DFT (r2SCAN) gives Hf4In5Al [P4/m] a theoretical band gap of 0.00 eV.